Simulation summary

Q: What does GGA-PBEsol give for MgHg2STe2 (space group P3m1, no. 156)?
A: The theoretical E_LUMO − E_HOMO is 0.000 eV.

Q: What does r²SCAN give for a neutral Pt antisite on the Zr site in ZrPtSi (space group Pnma, no. 62) (24-site supercell)?
A: The theoretical E_LUMO − E_HOMO is 0.000 eV.

Q: What does PBE0 give for TiVP4O14 (space group P1)?
A: The theoretical E_LUMO − E_HOMO is 3.696 eV and the largest single-site spin moment (m_max) is 0.812 μB.

Q: What does DFT-LDA give for P substituting for S (next to 1 Sn and 2 Zr) in ZrSnS4 (space group Imma, no. 74) (1 in every 16 substituted)?
A: The theoretical E_LUMO − E_HOMO is 0.000 eV.

Q: What does PBE0 give for a neutral Mg vacancy (site 1 of 3) in Mg5ZnO6 (space group C2/m) (24-atom cell)?
A: The theoretical E_LUMO − E_HOMO is 0.000 eV, the net spin magnetization integrated over the cell is 2 μB and the largest single-site spin moment (m_max) is 0.329 μB.

Q: What does rSCAN give for a neutral vacant P site (site 3 of 6) in InGa5P6 (space group P1, no. 1) (24-site supercell)?
A: The theoretical E_LUMO − E_HOMO is 0.000 eV.

Task: estimate the PW91 result for N substituting for O (3-fold site) in MgZnGe2O6 (space group R3, no. 146) (1 in every 24 substituted).
Answer: theoretical E_LUMO − E_HOMO 1.159 eV

Task: estimate the vdW-DF-cx result for Si substituting for Ge in β-trigermanium tetranitride (1 in every 12 substituted).
Answer: theoretical E_LUMO − E_HOMO 2.370 eV

Q: What does PBE+D4 give for Sb substituting for Se (site 3 of 4) in InGa3Se4 (space group P3m1) (under -1% of biaxial strain in the (0001) plane, 25% Sb)?
A: The theoretical E_LUMO − E_HOMO is 0.000 eV.

Task: estimate the GGA-PBE result for Te substituting for As (next to 2 Al and 2 In) in In2AlAs2Sb (space group Imm2) (10% Te).
Answer: theoretical E_LUMO − E_HOMO 0.000 eV

Q: What does GGA-PBEsol give for Mg substituting for Sn in Si2GeSn (space group P-4m2, no. 115) (doped with 25% magnesium and biaxially strained by +2% in the (001) plane)?
A: The theoretical E_LUMO − E_HOMO is 0.000 eV.

Task: estimate the GGA-PBEsol result for Ge substituting for In (next to 2 As and 2 P) in In3PAs2 (space group Imm2, no. 44) (16.7% Ge substitution).
Answer: theoretical E_LUMO − E_HOMO 0.000 eV

Task: estimate the DFT-LDA result for a neutral vacant Si site (next to 1 Mo, 5 Si and 4 W) in W2MoSi6 (space group C222, no. 21) (36-site supercell).
Answer: theoretical E_LUMO − E_HOMO 0.000 eV

Q: What does HSE give for In substituting for Sn in SrSnS3 (space group Pnma, no. 62) (25% In substitution)?
A: The theoretical E_LUMO − E_HOMO is 0.000 eV.

Q: What does GGA-PBEsol give for As substituting for Si (site 2 of 4) in Ge3Si7 (space group Imm2, no. 44) (7.14% As substitution)?
A: The theoretical E_LUMO − E_HOMO is 0.000 eV.

Task: estimate the GGA-PBEsol result for a neutral native Ge interstitial in 4H-germanium (32-site supercell).
Answer: theoretical E_LUMO − E_HOMO 0.000 eV

Q: What does MS2 give for a neutral Si vacancy (site 8 of 15) in GeSi15 (space group Cm) (48-atom cell)?
A: The theoretical E_LUMO − E_HOMO is 0.000 eV.

When Al0.40In0.60N (alloy, P63mc) is measured, the optical gap is 2.3 eV (film, 298 K, apparent gap, high residual carrier concentration, optical transmittance).
Q: What does GGA-PBE give for Sn substituting for In (site 2 of 3) in In3Al2N5 (space group R3m, no. 160) (1 in every 12 substituted)?
A: The theoretical E_LUMO − E_HOMO is 0.000 eV and the theoretical widest band gap in the vicinity of the Fermi level is 0.207 eV.

Task: estimate the r2SCAN+rVV10 result for Bi substituting for Mo (site 3 of 4) in Mo4S5SeTe2 (space group P3m1, no. 156) (25% Bi substitution).
Answer: theoretical E_LUMO − E_HOMO 0.000 eV

Task: estimate the PBEsol+D3(BJ) result for a neutral vacant Al site (site 3 of 3) in InAl2P3 (space group Pmm2, no. 25) (24-site supercell).
Answer: theoretical E_LUMO − E_HOMO 0.000 eV

Q: What does GGA-PBE give for a neutral vacant As site in cubic boron monoarsenide (54-site supercell)?
A: The theoretical E_LUMO − E_HOMO is 0.000 eV.

Q: What does GGA-PBE give for Ni substituting for Al (next to 1 As and 3 Sb) in Al2AsSb (space group R3m, no. 160) (1 in every 14 substituted)?
A: The theoretical E_LUMO − E_HOMO is 0.000 eV.

Task: estimate the vdW-DF-C09 result for a neutral Ge vacancy (next to 4 Si) in SnSi2Ge3 (space group I-4m2) (54-atom cell).
Answer: theoretical E_LUMO − E_HOMO 0.000 eV

Q: What does rev-vdW-DF2 give for Al substituting for Mo in WMoSTe3 (space group P3m1) (1 in 4)?
A: The theoretical E_LUMO − E_HOMO is 0.000 eV.

Q: What does PBE+D3(BJ) give for a neutral vacant P site in zinc-blende boron monophosphide (32-site supercell)?
A: The theoretical E_LUMO − E_HOMO is 0.000 eV.

Task: estimate the GGA-PBE result for In2CS (space group P3m1, no. 156) (biaxially strained by +1% in the ordered crystal's own (0001) plane).
Answer: theoretical E_LUMO − E_HOMO 0.000 eV

Task: estimate the GGA-PBE result for GST225 (space group Cm, no. 8).
Answer: theoretical E_LUMO − E_HOMO 0.017 eV

Q: What does GGA-PBEsol give for a neutral vacant Zn site (site 1 of 2) in CdZnO2 (space group P3m1, no. 156) (32-site supercell) (remark: doubtful: the moment doesn't fit the electron count, so bands are partly filled on this k-mesh)?
A: The theoretical E_LUMO − E_HOMO is 0.000 eV.

Task: estimate the RPBE result for a N substitutional in a sheet of carbon (in-plane strain ε_xx = ε_yy = +1.5%, 12.5% N).
Answer: theoretical E_LUMO − E_HOMO 0.000 eV

Q: What does HSE give for P substituting for Se in Cd2SSe (space group P3m1) (1 in 9) (remark: doubtful: the step to a band edge, which was taken from another method's bands, may not hold here)?
A: The theoretical E_LUMO − E_HOMO is 0.288 eV.

Q: What does PBE+D3(BJ) give for In5GaN6 (space group Pmm2, no. 25)?
A: The theoretical E_LUMO − E_HOMO is 0.000 eV.

Task: estimate the GGA-PBEsol result for a neutral Mo-on-Se antisite (site 4 of 4) in WMo3Se8 (space group Pmm2) (24-atom cell).
Answer: theoretical E_LUMO − E_HOMO 0.000 eV